Computed values

## ZrB2 in P6/mmm, AlB2-type structure, in shear on (11-20) along [0001], other stresses relaxed
r2SCAN results
remark: this method missed its lab check; in r2SCAN an instability sets in before the peak
ideal shear strength (first peak of the true stress): 48.6 GPa
ratio of the ideal strength to the shear modulus: 0.189

## Ge, substitutional nitrogen neighboring substitutional phosphorus, at the measured lattice, charge 0, C3v symmetry, atom: the defect's N, with 3 Ge as neighbours
r2SCAN results
single-atom (Einstein) wavenumber (stiffest axis, with all other atoms held): 556 cm-1
single-atom (Einstein) wavenumber (middle axis, with all other atoms held): 555 cm-1
single-atom (Einstein) wavenumber (softest axis, with all other atoms held): 233 cm-1

## alpha-quartz GeO2 in P3121, interstitial Li, in the lowest form on its migration path
HSE06 results
remark: not checked against measurements
lowest principal value of the elastic dipole (positive if it expands the crystal) (charge +1, Fermi level at the valence band top): 1.1 eV
middle principal value of the elastic dipole (positive if it expands the crystal) (charge +1, Fermi level at the valence band top): 1.3 eV
highest principal value of the elastic dipole (positive if it expands the crystal) (charge +1, Fermi level at the valence band top): 1.5 eV

## the second intermediate in the aqueous cleavage of the B-O bond of B(OH)2-OSi(OH)3 (a cluster model of borosilicate glass) by acetic acid, 3 further explicit waters, etchant at 1 mol/L, associative path; at this point: adduct
ωB97M-V/SMD//B3LYP-D4 results
B-O Wiberg bond order (bond to the leaving group): 0.57
intrinsic atomic orbital charge on the central B: 0.89 e
intrinsic atomic orbital charge on the leaving O: -0.79 e

## TiN, manganese atom occupying a titanium lattice site
PBEsol results
remark: it may have changed its form; not checked against measurements
change in formation energy at a hydrostatic volume change of -1.5%: -71 meV
change in formation energy at -2% biaxial strain in the (001) plane: -140 meV

## polar orthorhombic (Pca21) ZrO2 with Ni on 9.38% of the cation sites and compensating vacancies on 4.69% of the O sites, stress-free, one quasi-random Zr29Ni3O61 cell, single domain, axis 1 the long one and 3 along the polarization as counted from fluorite
r2SCAN results
remark: not checked against measurements
elastic constant C11: 279 GPa
elastic constant C22: 350 GPa
elastic constant C33: 344 GPa
elastic constant C23: 117 GPa
elastic constant C13: 81 GPa
elastic constant C12: 112 GPa

## bare Pt(111), tricarbonyl(trimethylenemethane)ruthenium adsorbed on a full inhibitor layer of acetylacetone (enol) (bound by Hacac → C5H7O2* + ½ H2; 2.4 per nm²), 1.67 nm² cell
transition-state theory on r2SCAN+rVV10 results
remark: not checked against measurements; with estimated vibrations
Arrhenius activation energy of molecular desorption (250 °C): 0.57 eV
log10 of the prefactor of molecular desorption in s⁻¹ (250 °C): 17.6
log10 of the rate constant of molecular desorption in s⁻¹ (150 °C): 10.7
log10 of the rate constant of molecular desorption in s⁻¹ (250 °C): 12.1
log10 of the rate constant of molecular desorption in s⁻¹ (350 °C): 12.9

## amorphous In-Ga oxide (In:Ga = 1:1), O atom (bonded to 2 In and 1 Ga; 2.86 Å from the defect) at an O vacancy holding two H (charge 0; as two H on metals; the missing O was bonded to 1 In and 2 Ga; nearest metals Ga at 1.9 Å, Ga at 2.0 Å, In at 2.2 Å, In at 3.2 Å and Ga at 3.2 Å)
HSE06 on r2SCAN geometries results
remark: such values missed their lab check; a learned potential made the glass
quadrupole coupling C_Q of ¹⁷O: 5.40 MHz